| Compound | Symmetry | Theory | Result |
|---|---|---|---|
| Ti2TaNbC4 | P2/m | r2SCAN meta-GGA | elastic modulus c46 17.9 GPa |
| BaMg11Al | C2/m | r2SCAN meta-GGA | elastic modulus c11 68.1 GPa; elastic modulus c12 20.0 GPa; elastic modulus c13 21.1 GPa; elastic modulus c22 71.3 GPa; elastic modulus c23 21.5 GPa; elastic modulus c33 66.7 GPa |